ωB97M-V//ωB97X-D3(BJ) predicts that the gas-phase reaction IrBr(CO)⁻ → IrBr⁻ + CO (remark: not checked against measurements; a ground state's spin is unsure) has a dissociation energy at 0 K of 3.69 eV.
r2SCAN+rVV10 gives one Pt atom on free-standing pristine monolayer 1T-HfSe2 (where it lands, in a periodic sheet of 48 atoms) a highest filled level relative to the vacuum (on the atom's side) of -5.91 eV and a lowest empty level relative to the vacuum (on the atom's side) of -4.88 eV.
ωB97X-D3(BJ) gives gaseous RuH3⁻ (singlet, anion of: ruthenium trihydride) (remark: a ground state's spin is unsure) a Hirshfeld charge on the Ru atom of -0.32 e and a Hirshfeld charge on each H atom of -0.23 e.
hybrid DFT (HSE06) gives Sb substituting for Be in wurtzite BeO [P63mc] (q = +1) an on-site force constant of Sb (softest direction) of 24.0 eV/Å², an on-site force constant of Sb (intermediate direction) of 25.8 eV/Å² and an on-site force constant of Sb (stiffest direction) of 25.8 eV/Å².
ωB97M-V//ωB97X-D3(BJ) predicts that electron-impact cracking of SeCl2 gas to SeCl⁺ + Cl + 2e⁻ (remark: not checked against measurements) has a thermochemical threshold energy at 0 K of 11.79 eV.
r2SCAN+rVV10 gives wurtzite Al0.75Sc0.25N with Ga on 8.33% of the cation sites ((0001) film at -1% biaxial strain, one quasi-random Al32Sc12Ga4N48 cell) (remark: this method missed its lab check) an optical permittivity perpendicular to c of 4.87 and an optical permittivity along c of 5.07.
PBEsol ΔSCF on r2SCAN+rVV10 geometries predicts that a C atom (in C4H10Ga; bonded to 3 H and C; one of 2 alike) of reacted GaEt3 (split into C4H10Ga (on O) and C2H5 (on Ga)) on bare, unpassivated amorphous InGaZnO4 (adsorption density 0.86 nm⁻²) (remark: its lab check passed, but had no case like this; one small patch, and a learned potential made the glass; other products may be lower) has a core-level C 1s binding energy (from the vacuum level of the adsorbate-free surface, calibrated to one measured line) of 289.85 eV.
B2GP-PLYP-D3(BJ)//ωB97X-D3(BJ) predicts that the gas-phase dissociation GeCl4(NMe3) → GeCl4 + NMe3 (remark: not checked against measurements) has a bond dissociation energy at 0 K of 0.30 eV.
r2SCAN on HSE06 geometries predicts that La on Hf's site in HfZrO4 [Pc] (polar orthorhombic phase, Hf and Zr in alternate (001) planes, charge +1, spin 1, about C1 symmetry, nucleus: Zr with 7 O at 2.03 to 2.28 Å, 7.62 Å from the atom with the most spin) (remark: a lower, rearranged state exists; the defect's images may have set the spin's place; the isotropic part is numerically unsure by about 3 MHz; the isotropic part lacks core polarization; in a test radical the isotropic part was over 25% off the all-electron value) has an isotropic ⁹¹Zr hyperfine coupling a of -5.92 MHz.
LAK on r2SCAN geometries predicts that an O atom (bonded to 1 Ga and 2 Zn; 3.32 Å from the defect) at interstitial H (charge -1; as a hydroxyl; nearest metals Zn at 2.3 Å, Zn at 2.6 Å, Zn at 2.6 Å, In at 2.7 Å and Ga at 3.0 Å) in amorphous indium gallium zinc oxide with an atomic ratio of In:Ga:Zn = 5:1:3 (remark: such values missed their lab check; a learned potential made the glass; it may ionize in a larger cell; metals trap two of the electrons, and in HSE06 such forms are almost never as stable as charge +1) has a quadrupole coupling C_Q of ¹⁷O of -4.21 MHz.
DFT-PBEsol gives monolayer SnSe in the SnS structure (under -2% uniaxial strain along the zigzag direction, armchair lattice constant fixed, relaxed from a polar initial structure) (remark: not checked against measurements; it has no polar well) a valence band maximum relative to the vacuum above of -3.978 eV and a conduction band minimum relative to the vacuum above of -3.544 eV.
hybrid DFT (HSE06) gives O_i near the SiO2/Si3N4 interface (2.4 Å inside a-Si3N4 from interface 1, Si coordination number 2 (q = 0) and 2 (q = -2)) (remark: one site in one model; a metastable level; this method missed its lab check; includes rebonding) a vertical level above valence band of amorphous Si3N4 (charge -1 to -2) of 3.73 eV, a relaxation energy after the vertical transition (charge -1 to -2) of 2.25 eV and a mass-weighted displacement ΔQ between the charge states (-1/-2) of 6.0 amu^½ Å.
r2SCAN-D4//ωB97X-D3(BJ) gives gaseous ReO3Me (name: methyltrioxorhenium) a vertical ionization energy of 11.55 eV.
ωB97X-D3(BJ) predicts that the bimolecular gas-phase exchange GeCl4 + AlI3 → GeCl3I + AlClI2 has a reaction entropy at 298 K and 1 bar of 23.0 J/(mol K) and a zero-point contribution to the reaction enthalpy of -0.2 kJ/mol.
r2SCAN+rVV10 gives the reaction MoCl5 → MoCl4* + Cl* at a full inhibitor layer of bis(dimethylamino)dimethylsilane (bound by SiMe2(NMe2)2 + H* → SiC4H12N* + C2H7N; 2.0 per nm²) on OH-terminated amorphous TiO2 (4.1 OH nm⁻²) (slab cell with a surface area of 1.46 nm²) (remark: one patch of a glass that a learned potential made) a reacting Mo-O distance at the transition state of 2.15 Å, a reacting Cl-Ti distance at the transition state of 2.60 Å, a reacting Mo-Cl distance at the transition state of 2.40 Å and a reacting O-Ti distance at the transition state of 2.87 Å.
DFT (LDA) gives monolayer SnTe in the SnS structure (εxx = εyy = +4%, geometry optimized from a polar structure) (remark: not checked against measurements) a valence band maximum relative to the vacuum above of -4.646 eV and a conduction band minimum relative to the vacuum above of -3.819 eV.
harmonic transition-state theory on RPBE//rev-vdW-DF2 predicts that CFC(O)O* → CC(O)O* + F* on Ru(0001) has a log10 of the forward rate constant in s⁻¹ (200 °C) of 9.7, a log10 of the forward rate constant in s⁻¹ (300 °C) of 10.3, a log10 of the forward rate constant in s⁻¹ (400 °C) of 10.7 and a log10 of the backward rate constant in s⁻¹ (300 °C, per site at unit coverages) of 1.6.
HSE06 on r2SCAN+rVV10 geometries gives Sc-doped rocksalt AlN with 20.8% of the cation sites substituted (no applied stress, one SQS realization with cell contents Al38Sc10N48) (remark: the same calculation in r2SCAN+rVV10 missed its lab check) an energy relative to the wurtzite phase of 180.8 meV per formula unit.
rev-vdW-DF2 + harmonic transition-state theory predicts that inward diffusion of O at the Al-terminated γ-TiAl(110) surface (indices of the four-atom cell, 1.5 O atoms/nm², from its most stable site on the surface to that up to 2.15 Å deep) (remark: not checked against measurements) has a log10 of the rate constant in s⁻¹ (200 °C) of -5.0, a log10 of the rate constant in s⁻¹ (300 °C) of -1.9 and a log10 of the rate constant in s⁻¹ (400 °C) of 0.3.
DFT (r2SCAN) predicts that an O atom (bonded to 1 In and 3 Zn; to 1 In and 4 Zn without the defect; 3.10 Å from the defect) at an O vacancy (charge +2; the missing O was bonded to 3 In and 1 Zn; nearest metals Zn at 1.7 Å, In at 2.6 Å, In at 2.7 Å, In at 2.8 Å and Zn at 3.2 Å) in a-InZnO (In:Zn = 1:3) (remark: not checked against measurements; a learned potential made the glass; includes a lasting rearrangement of the glass; without the cell's charged background, about 0.2 eV higher per unit of positive charge; with the core hole its sign may differ) has an initial-state O 1s binding-energy shift (relative to its element's mean in the defect-free film) of -0.17 eV and an initial-state O 1s binding-energy shift (relative to the same atom without the defect) of -0.29 eV.
DFT (r2SCAN) predicts that a Ge dangling bond (backed by three Ge) with added H near the interface of GeO2 on Ge(001) (model 2) (0.0 Å into the Ge from interface 2) (remark: one site in one model; a lower structure may be missing; not checked against measurements) has a binding energy (positive if bound) relative to interstitial H 8.6 Å into the Ge (Fermi level at the VBM of Ge) of 1.93 eV, a binding energy (positive if bound) relative to interstitial H 8.6 Å into the Ge (Fermi level at mid-gap of Ge) of 1.93 eV and a binding energy (positive if bound) relative to interstitial H 8.6 Å into the Ge (Fermi level at the CBM of Ge) of 1.75 eV.
r2SCAN+rVV10 gives one NH3 molecule in FSG dielectric (SiOF) with [F] = 7 at.% (Si36F8O68) (at the bottleneck of one simulation cell, within a ring of 8 Si and 8 O, centered 2.28 Å from the nearest atom of the unperturbed glass, shortest contact H···O 2.07 Å) (remark: not checked against measurements; the glass is a bond-switching model) a barrier to permeation (highest point of the easiest path through the glass, relative to the free gas) of 0.09 eV, a barrier to diffusion (highest point of the easiest path through the glass, relative to the lowest site) of 0.72 eV and a zero-point correction to the barrier to permeation of 0.09 eV.
transition-state theory on HSE06-D3(BJ)//r2SCAN+rVV10 predicts that bis(cyclopentadienyl)dimethylhafnium adsorbed on a full inhibitor layer of (dimethylamino)trimethylsilane (bound by SiMe3(NMe2) + H* → SiC3H9* + C2H7N; 2.8 per nm²) on OH-terminated amorphous SiO2 (4.1 OH nm⁻²) (slab cell with a surface area of 1.45 nm²) (remark: not checked against measurements; one patch of a glass that a learned potential made; the slab has a lower form; with estimated vibrations) has a log10 of the rate constant of molecular desorption in s⁻¹ (150 °C) of 11.4 and a log10 of the rate constant of molecular desorption in s⁻¹ (250 °C) of 12.7.
r2SCAN on r2SCAN+rVV10 geometries predicts that an O atom (bonded to C and Hf; one of 4 alike) of gaseous tetraethoxohafnium (Hf(OEt)4) (isolated molecule) has a Bader charge of O (ground state) of -1.25 e, a Bader charge of O (with the core hole, counting its charge) of -0.70 e and a range of the initial-state O 1s shifts over the like atoms (highest less lowest) of 0.18 eV.